Simulation summary

Within r2SCAN+rVV10, LuAl (Cmcm) is found to have a volume of 22.1 Å³/atom.

Sn3S2Br2 (C2/m) was studied in r2SCAN+rVV10, where its volume equals 28.3 Å³/atom.